Simulation summary

Crystal & Symmetry & System & Method & Volume per atom [Å3/atom] \\
\hline
Si2CN4 & Aea2, no. 41 & - & r²SCAN+D4 & 13.1 \\
Hg2Cd4STe5 & P3m1, no. 156 & - & PET-OMat-S+D3(BJ) (machine-learned potential) & 33.3 \\
Hg4Cd2TeS3Se2 & P1, no. 1 & - & r²SCAN & 28.4 \\
NbRu7 & P-6m2 & - & r²SCAN & 14.0 \\
TiAsSe & C2/m & - & HSE06 & 17.6 \\
Zn2La2PSbO2 & P4mm, no. 99 & under uniaxial strain of -1.5% in the [100] direction & GAM & 20.5 \\
ScHfZr3 & Cm & - & PET-OMat-S (machine-learned potential) & 23.1 \\
Ni3Co & I4/mmm, no. 139 & - & GGA-PBEsol & 10.4 \\